AlTaSe₄ (No. 10) was studied in PBE+D3(BJ), where its atomic volume equals 21.9 Å^3/atom.